{"formula": "cubic Ho-Au-Pb compound HoAuPb", "sg": "F4̄3m", "case": "(1 1 0)-oriented surface, 4.8 Å slab", "xc": "PBEsol+SOC", "work function [eV]": 3.64}
{"formula": "tetragonal Pd-Zn-In compound Pd₂ZnIn₂", "sg": "P4/mbm", "case": "(1 0 0)-oriented surface, 10.3 Å slab", "xc": "HSE", "work function [eV]": 4.42}
{"formula": "MoAs2", "sg": "C2/m", "case": "(010) surface, 9.8 Å film", "xc": "r²SCAN", "work function [eV]": 4.69}
{"formula": "monoclinic Sr-In-Al compound Sr₂In₂Al", "sg": "C2/m", "case": "(0 0 1)-oriented surface, 10.5 Å slab", "xc": "HSE12", "work function [eV]": 2.96}